Simulation summary

a-HfO2 (6.7 OH/nm²), (cyclopentadienyl)tris(dimethylamido)hafnium adsorbed on a full inhibitor layer of octylphosphonic acid (bound by OctPO3H2 + OH* → PC8H17O3* + H* + H2O; 5.0 per nm²), 1.19 nm² cell by ωB97M-V//r2SCAN+rVV10 (remark: not checked against measurements; one patch of a glass that a learned potential made; the reference layer relaxed to a lower form) => ΔE_ads for the molecularly adsorbed state (negative = stable) -0.73 eV